Calculated properties

Task: estimate the DFT-PBE result for H substituting for O (5-fold site) in RbNa2BO3 (space group Pmmn) (16.7% H) (remark: doubtful).
Answer: total magnetic moment per cell 0.100 μB and maximum local spin moment 0.003 μB

Task: estimate the DFT-PBE result for a neutral yttrium-site vacancy (VY) in lanthanum yttrium oxide (space group P3m1) (30 atoms/cell).
Answer: total magnetic moment per cell 3 μB and maximum local spin moment 0.383 μB

Q: What does DFT-PBEsol give for arsenic replacing sulfur (AsS) (site 1 of 2) in Hf3S4Se2 (space group P-3m1) (25% As-doped) (remark: doubtful)?
A: The total magnetic moment per cell is 0.105 μB and the maximum local spin moment is 0.033 μB.

Q: What does DFT-PBE give for arsenic replacing carbon (AsC) in Al2CS (space group R3m) (-2% biaxial strain in the (0001) plane (indexed on the ordered cell), 1 in 7) (remark: doubtful)?
A: The total magnetic moment per cell is 0.086 μB and the maximum local spin moment is 0.001 μB.

Task: estimate the DFT-r2SCAN result for cadmium replacing indium (CdIn) in In3SrLiP4 (space group P-43m) (16.7% Cd-doped).
Answer: total magnetic moment per cell 0.999 μB and maximum local spin moment 0.081 μB

Task: estimate the DFT-PBEsol result for gallium replacing silicon (GaSi) in ordered Ge0.5Si0.5O2 (space group P21) (1-in-4 replacement).
Answer: total magnetic moment per cell 1 μB and maximum local spin moment 0.125 μB

Q: What does TPSS give for a neutral chlorine interstitial (Cl_{i}) in vacancy-ordered double perovskite rubidium hexachlorotellurate (space group Fm-3m) (36 atoms/cell)?
A: The total magnetic moment per cell is 1 μB and the maximum local spin moment is 0.371 μB.

Task: estimate the AM05 result for a neutral Br interstitial in SrHBr (space group P4/nmm) (24-atom cell) (remark: doubtful: a label or description may not fit the structure that was computed).
Answer: total magnetic moment per cell 1 μB and maximum local spin moment 0.177 μB